Calculated properties

Q: What does DFT (r2SCAN) give for one impact of a neutral 5 eV Cl atom on single-layer WS2 nanosheet (normal incidence, impact parameter 0.49 Å to a topmost S and 1.42 Å to W at 1.6 Å below the top, T = 0 K, at maximum force on the projectile) (remark: not checked against measurements; one trajectory, not a mean)?
A: The potential energy (relative to the slab at rest and the projectile far away) is 2.41 eV.

Task: estimate the HSE06-D3(BJ)//r2SCAN+rVV10 result for the etch step H(g) → H (on the site's neighbour Si), with the surface's Si-Si parted (the first reaction of H• near the Si-Si back bond of (*Ge)(*GeF)(*Si)SiF) on F/Si0.5Ge0.5(100)-(2×1) at a coverage of one F on each dimer atom (near the site: one Si that starts bonded to Si at 2.35, Si at 2.36, Si at 2.37 and Ge at 2.40 Å, 1.22 nm² cell) (remark: its k-points omit Γ, so the gap may be too wide; one random arrangement of the alloy).
Answer: theoretical gap of the thin slab with its surface states (before the step) 1.82 eV, highest occupied level of the slab (before the step, relative to vacuum) -7.38 eV, lowest unoccupied level of the slab (before the step, relative to vacuum) -5.55 eV and theoretical gap of the thin slab with its surface states (with the products adsorbed) 1.08 eV